Calculated properties

| crystal | space group | case | method | typical Ni–Ni nearest-neighbor distance [Å] | typical nearest-neighbor distance from Ni to Al [Å] | typical Al–Al nearest-neighbor distance [Å] |
|---|---|---|---|---|---|---|
| aluminum | Fm-3m | randomly distributed substitutional Ni on Al sites, c = 2.9/100 per lattice site | DFT (PBEsol) | 4.31 | 2.68 | 2.80 |